Calculated properties

When an O atom (bonded to 1 In, 1 Ga and 1 Zn at 1.82 to 2.05 Å) in amorphous InGaZnO4 of low density (5.24 g/cm³) (defect-free, quenched sample 8) is calculated with r2SCAN (remark: such values missed their lab check; a learned potential made the glass), the ¹⁷O QCC (C_Q) is 5.85 MHz and the asymmetry parameter η of the electric field gradient tensor is 0.26.